* Sc5CoSn3 (P63/mcm): r2SCAN meta-GGA atomic volume 21.5 Å³/atom
* LiMgGaAlPbBi (P2$_{1}$/m, no. 11): r2SCAN meta-GGA atomic volume 24.3 Å³/atom
* YRuSiO6 (P-31c): r2SCAN meta-GGA atomic volume 11.3 Å³/atom
* Zn$_{2}$Sc$_{2}$O$_{5}$ (Cc, no. 9): r2SCAN meta-GGA atomic volume 11.6 Å³/atom